When ZrTiAl₆ (P4/mmm, No. 123) is calculated with PBEsol+SOC (remark: doubtful), the average DOS within approximately ±0.2 eV of the Fermi level is 0.561 states/eV per atom. We ran hybrid DFT (HSE06) on SrHgSn (P6₃mc, No. 186) (uniaxial strain ∥ [0001]: +2%) and found that its average DOS within approximately ±0.2 eV of the Fermi level is 0.097 states/eV per atom, its E_strained − E_unstrained is 0.765 meV/atom and its tension-positive uniaxial stress is 0.353 GPa.